Simulation summary

According to r²SCAN, Ge1 Na1 S2 [P1̄, triclinic] has a magnetic moment per atom of 0.00 μB/atom.

According to r²SCAN, Ba3 Nb32 O56 Ti1 [Pm, monoclinic] has a mean atomic volume of 12.6 Å³/atom.

According to r²SCAN, Al2 O6 W1 [P4₂/mnm, tetragonal] has a K0 of 241 GPa.

At the the study of a defect (r²SCAN+rVV10, against HSE06's band edges, with one trapped carrier's self-interaction removed) level, K substituting for Ba (K(Ba)) in Ba2 O6 Pt1 Zr1 [Fm3̄m, cubic] shows an E_f(defect) at EF = (EV + EC)/2 for the most favorable chemical potentials of -0.44 eV.

At the r²SCAN level, a neutral Y vacancy in Y2NiRhBi2 [P-4m2] (Y-rich) shows a defect formation enthalpy ΔHf of 4.12 eV.

At the GGA-PBEsol level, TiTaAuN [P-3m1] shows a mean atomic volume of 13.7 Å³/atom.

At the r²SCAN level, Al7 Ga1 O12(0001) [R3̄, rhombohedral] shows a surface energy σ of 1.70 J m⁻².

According to r²SCAN+rVV10, Al1 Cs1 N5 Si2 W1 [P3m1, trigonal] has a K0 of 37 GPa.

At the r²SCAN level, a neutral vacancy on the O sublattice (V(O)) in Al2 O9 Te2 [R3̄c, rhombohedral] shows a net moment change per monovacancy (ΔM_vac) of 0.00 Bohr magnetons.

At the r²SCAN level, As2 Cd3 In3 P1 Se3 [Pmm2, orthorhombic] shows a ρ of 5.40 g/cm^3, a signed distance to the hull of all other phases (positive above) of 14 meV per atom and an energy of cohesion of 2.82 eV/atom.

At the r²SCAN level, Ba1 Mg2 Pd1(010) [Cmcm, orthorhombic] shows a surface energy σ of 0.55 J m⁻².

At the r²SCAN level, Ca5 F1 I1 Si2 [I4/mcm, tetragonal] shows a ρ of 2.72 g/cm^3, a signed distance to the hull of all other phases (positive above) of 74 meV per atom and an energy of cohesion of 3.74 eV/atom.

According to r²SCAN+rVV10, Cd₃₁CmPTe₂₃S₈ [Cm, monoclinic] has a formation enthalpy of -0.58 eV/atom.

At the r²SCAN level, the (001) surface of Nb3B4 [Immm] shows a work function Φ of 3.94 eV. In experiments on Nb3B4 (Immm), the work function is 3.88 eV (extrapolated to 0 K from linear high-temperature dependence).

According to r²SCAN, NiTi7O16 [P-1] has a mean atomic volume of 10.0 Å³/atom.

At the r²SCAN level, Mg2PdO4 [P4122] shows a computed bandgap energy of 1.97 eV.

According to r²SCAN with the RPA's correction, a neutral vacancy on the O sublattice (V(O)) in Cr1 Na6 O8 [P31m, trigonal] has a RPA-corrected vacancy formation energy of the most electronegative element of 0.88 eV.

At the r²SCAN level, Mg4Ag11Be [Pm-3m] shows a mean atomic volume of 17.0 Å³/atom.

According to r²SCANh, Ge23 N32 Ti1 [C2/m, monoclinic] has a computed band gap including spin-orbit coupling of 2.93 eV, a ρ of 6.53 g/cm^3 and a signed distance to the hull of all other phases (positive above) of 127 meV per atom.

According to r²SCAN+rVV10, Mg6Sb2Te3 [I-4m2] has a mean atomic volume of 31.4 Å³/atom.

At the r²SCAN level, Al2 Ge1 Te1 [P3m1, trigonal] shows a magnetic moment per atom of 0.00 μB/atom.

At the r²SCAN level, BaMn3Co8Si3P2 [P4/mmm] shows a magnetic moment per atom of 0.00 μB/atom.

At the r²SCAN+rVV10 level, Ac4 As1 P3 [Pm3̄m, cubic] shows a mean atomic volume of 31.6 Å³/atom.

According to r²SCAN, K1 Nb2 O4 [Pmma, orthorhombic] (nonmagnetic calculation) has a ρ of 4.75 g/cm^3, an energy of cohesion of 6.14 eV/atom and a density of states at the Fermi level of 0.40 per eV per atom.

At the r²SCAN level, Al4 La3 O12 Sr1 [P4/mmm, tetragonal] shows a signed distance to the hull of all other phases (positive above) of 23 meV per atom and a density of states at the Fermi level of 0.29 per eV per atom.

According to r²SCAN, against HSE06's band edges, F substituting for O (F(O)) in Al2 Hf1 Mg2 Na6 O12 Sn1 [C2, monoclinic] has a position of the defect's donor level below E_CBM of 0.52 eV and an ionisation energy of the defect's deepest level with respect to the closer band edge of 0.52 eV.

According to r²SCAN, Al2 Ni3 Si3(201) [P4/nmm, tetragonal] (nonmagnetic calculation) has a work function Φ of 4.83 eV.

According to r²SCAN, a neutral Pd vacancy in Sr5Y2Pd17 [Cmm2] (Pd-rich) has a defect formation enthalpy ΔHf of 0.44 eV.

According to r²SCAN, C8 K1 Sc2 Ti6 [Cmmm, orthorhombic] has a magnetic moment per atom of 0.00 μB/atom.

According to r²SCAN, Cu1 Ni2 Pt6 Ti3 [P4/mmm, tetragonal] has a formation enthalpy of -0.77 eV/atom.

At the GGA-PBEsol level, Ca1 Cu4 P2 [P4₂/mnm, tetragonal] shows a magnetic moment per atom of 0.00 μB/atom.

According to r²SCAN, KLa4Pd15 [P4/mmm] has a formation enthalpy of -0.60 eV/atom.